Simulation summary

Task: estimate the PBEsol result for the band of the bend of OH bonded to Si (mixed with the Si-O stretch of OH bonded to Si; the lower in wavenumber of 2 such; one mode per cell) at the reacting site before the step O-SiHCl2* + H2O → O-SiHCl(OH)* + HCl (earlier: SiHCl3 binds at O-H and loses Cl as HCl) on amorphous SiO2 with 4.1 OH/nm² (slab model with a cell area of 1.5 nm²) (remark: such values missed their lab check in r2SCAN+rVV10; one small patch, and a learned potential made the glass).
Answer: harmonic frequency 992 cm^-1